Calculated properties

Within r2SCAN, IrAg2Zn8 (Immm) is found to have a formation energy of -0.1 eV/atom.
Within r²SCAN+rVV10, Pd3TiSe4 (P-43m) is found to have a shear modulus of 7.9 GPa, a Young's modulus of 21.9 GPa, a Poisson ratio of 0.39, a density of 5.97 g/cm³, a hydrostatic bulk modulus of 33.3 GPa and a universal anisotropy index of 2.3.
SrNiSi2O6 (C2/c) was studied in r²SCAN+U, where its shear modulus equals 70.0 GPa, its Young's modulus equals 178 GPa, its Poisson ratio equals 0.27, its density equals 4.32 g/cm³, its hydrostatic bulk modulus equals 127 GPa and its universal anisotropy index equals 0.26.
Within r2SCAN, LaY2N3 (C2/m) is found to have a mean Bader basin volume (La) of 18.8 Å³, a mean Bader basin volume (Y) of 13.5 Å³ and a mean Bader basin volume (N) of 16.7 Å³.
magnesium gallium selenide (I-42m) was studied in r²SCAN+rVV10, where its electron density of states mass equals 0.17 m_e, its effective density of conduction states at 300 K equals 1.8e+18 per cm³, its distance to the next conduction band equals 1.13 eV, its hole mass equals 0.77 m_e, its hole density of states mass equals 4.0 m_e and its effective density of valence states at 300 K equals 2e+20 per cm³.
Within r2SCAN, ScV2Ru5B2 (Cmmm) is found to have an electrons per atom (filled shells, B 2p) of 2.5 and a band centre from the Fermi level (filled shells, B 2p) of -4.23 eV.
La12GaSi5 (Immm) was studied in r2SCAN, where its width of hyperbolic range equals 0.00 eV and its mean interband ε2 from 800 to 2500 nm equals 40.
Within r2SCAN, Cr3RhIr4 (I4/mmm) (remark: metallic, and in good metals electrons carry most of the heat) is found to have a bulk over shear modulus of 1.51, a longitudinal sound speed of 5.56 km/s, a transverse sound speed of 3.30 km/s, a mean sound speed of 3.65 km/s, a Debye temperature of 455 K and a minimum lattice thermal conductivity of 1.2 W/(m K).
Cr2Ni9Cu (P4/mmm) was studied in r2SCAN, where its states at the Fermi level per eV per atom of its element (Cr 3d) equals 1.18, its states at the Fermi level per eV per atom of its element (Ni 3d) equals 0.92 and its states at the Fermi level per eV per atom of its element (Cu 3d) equals 0.31.
Ca2Rh2ZnAl (Ibam) was studied in r2SCAN, where its nearest neighbours (Rh–Al) equals 2.47 Å, its nearest neighbours (Rh–Zn) equals 2.58 Å and its nearest neighbours (Ca–Rh) equals 3.02 Å.
Within r²SCAN+rVV10, SrPdTe (I4_1md) is found to have a bulk modulus of 64 GPa.
SrCuInSe3 (P2_1/m) was studied in r²SCAN+rVV10, where its elastic constant (C44) equals 25.6 GPa, its elastic constant (C55) equals 28.1 GPa, its elastic constant (C66) equals 34.4 GPa, its elastic constant (C15) equals -1.2 GPa, its elastic constant (C25) equals 0.7 GPa and its elastic constant (C35) equals 3.2 GPa.